{"compound": "cubic SrSnO3", "space_group": "Pm-3m", "method": "r2SCAN meta-GGA", "conduction-band effective mass [m0]": 0.23}
{"compound": "LaOH", "space_group": "Fddd, No. 70", "method": "optB88-vdW", "conduction-band effective mass [m0]": 0.57}
{"compound": "LiLaSb₂O₇", "space_group": "I4̄m2, No. 119", "system": "-4.5% (001) biaxial strain, out-of-plane dimension fixed", "method": "SCAN", "conduction-band effective mass [m0]": 0.33}
{"compound": "Ga₂AlBN₄", "space_group": "P3m1, No. 156", "method": "DFT (PBEsol)", "conduction-band effective mass [m0]": 0.31}